Simulation summary

F + AlH(CH₃)₂ → HF + Al(CH₃)₂ (abstraction, gas phase) | r2SCAN-D4//ωB97X-D3(BJ) | enthalpy of reaction at 298 K: -214.3 kJ mol⁻¹